Calculated properties

HfSc3Ni2 (space group Fmm2) was studied in HSE06, where its lowest optical phonon frequency at Γ (imaginary shown as negative) equals 82.83 cm⁻¹.
Within r2SCAN, Zr₂BiSb (space group R3m) (-2.25% axial strain in the [0001] direction) is found to have a lowest optical phonon frequency at Γ (imaginary shown as negative) of 107.2 cm⁻¹.
Within WC, ilmenite-type zinc tin trioxide (space group R-3) (under uniaxial strain of +3.6% in the [0001] direction, other dimensions fixed) is found to have a lowest optical phonon frequency at Γ (imaginary shown as negative) of 115.3 cm⁻¹.
Within PET-MAD-S 1.6 (machine-learned potential), Ra₄BiP₃H₄ (space group R3m) is found to have a lowest optical phonon frequency at Γ (imaginary shown as negative) of 27.78 cm⁻¹.
Within SevenNet-l3i5 (machine-learned potential), LaPdNiZn (space group R3m) is found to have a lowest optical phonon frequency at Γ (imaginary shown as negative) of 77.45 cm⁻¹.
Within PBEsol, beta-disodium disulfide (space group P6₃/mmc) (+3% (0001) biaxial strain) is found to have a lowest optical phonon frequency at Γ (imaginary shown as negative) of 64.98 cm⁻¹, an orientation-averaged phonon thermal conductivity at 300 K of 1.060 W/m-K, a κL perpendicular to c at 300 K of 1.249 W/m-K, a c-axis lattice thermal conductivity at 300 K of 0.684 W/m-K and a mean κ_lat of the monoisotopic crystal at T = 300 K of 1.061 W/m-K.
YGaI₄ (space group C2/m) was studied in rVV10, where its lowest optical phonon frequency at Γ (imaginary shown as negative) equals 34.37 cm⁻¹.
Within PET-MAD-S 1.6 (machine-learned potential), NaCuHgSiS4 (space group I-4) is found to have a lowest optical phonon frequency at Γ (imaginary shown as negative) of 43.28 cm⁻¹.
Within HSE06, Hf₅Hg (space group P4/mmm) is found to have a lowest optical phonon frequency at Γ (imaginary shown as negative) of 62.11 cm⁻¹.
Within r2SCAN, Ca₃Hg₂P₄ (space group C2/m) (in the unit cell of Ca₃Zn₂P₄) (remark: doubtful: differences from other cells or methods may come from unequal k-meshes, smearings or other settings) is found to have a lowest optical phonon frequency at Γ (imaginary shown as negative) of 59.60 cm⁻¹.
Within PBEsol, Pb4MgS5 (space group R-3m) (at 1 GPa) is found to have a lowest optical phonon frequency at Γ (imaginary shown as negative) of 36.41 cm⁻¹.
Within r2SCAN, AlMo7 (space group P4/mmm) is found to have a lowest optical phonon frequency at Γ (imaginary shown as negative) of 146.6 cm⁻¹.
ScAgZnAl (space group F-43m) ((001) plane strained biaxially by +3%, remaining dimensions unchanged) was studied in r2SCAN, where its lowest optical phonon frequency at Γ (imaginary shown as negative) equals 106.0 cm⁻¹.
Within PBEsol, CaAuF₅ (space group P-1) (+0.5% (001) biaxial strain) is found to have a lowest optical phonon frequency at Γ (imaginary shown as negative) of 67.51 cm⁻¹, a mean high-frequency relative permittivity of 2.313 and a mean long-wavelength refractive index of 1.521.
CB₄Cl₆O (space group R3m) (pressurized to 3 GPa) was studied in rVV10, where its lowest optical phonon frequency at Γ (imaginary shown as negative) equals 39.36 cm⁻¹.
Sc₃ZnAl₂ (space group P4/mmm) (-1.5% (110) biaxial strain) was studied in r2SCAN, where its lowest optical phonon frequency at Γ (imaginary shown as negative) equals 122.3 cm⁻¹.
Within HSE06, W₅Au (space group Cmmm) (in the unit cell of Ta₅Au) is found to have a lowest optical phonon frequency at Γ (imaginary shown as negative) of -29.05 cm⁻¹.
Ga4NP2Sb (space group P3m1) (-1% uniaxial strain along [1-100]) was studied in PBEsol, where its lowest optical phonon frequency at Γ (imaginary shown as negative) equals 41.21 cm⁻¹.
Within HSE06+D3, GeCl3 (space group R-3) (on the lattice of SiCl3) is found to have a lowest optical phonon frequency at Γ (imaginary shown as negative) of 31.45 cm⁻¹.
B₄PAsSb₂ (space group Amm2) was studied in PET-OMAD-S (machine-learned potential), where its lowest optical phonon frequency at Γ (imaginary shown as negative) equals 89.57 cm⁻¹, its orientation-averaged phonon thermal conductivity at 300 K equals 133.6 W/m-K and its mean κ_lat of the monoisotopic crystal at T = 300 K equals 152.6 W/m-K.
Lu₂Ni₂Al (space group Immm) was studied in r2SCAN, where its lowest optical phonon frequency at Γ (imaginary shown as negative) equals 106.5 cm⁻¹.
Within r2SCAN, Ni₂Al (space group Fd-3m) (in the unit cell of Ni₂In) is found to have a lowest optical phonon frequency at Γ (imaginary shown as negative) of -54.70 cm⁻¹.
In2Ga3As2Sb3 (space group R3m) (+0.5% biaxial strain in the (10-10) plane) was studied in PBEsol, where its lowest optical phonon frequency at Γ (imaginary shown as negative) equals 28.22 cm⁻¹.
Within HSE06, ZrAl₂ (zirconium dialuminide) (space group P6/mmm) (-4.5% axial strain in the [1-100] direction) is found to have a lowest optical phonon frequency at Γ (imaginary shown as negative) of 134.7 cm⁻¹.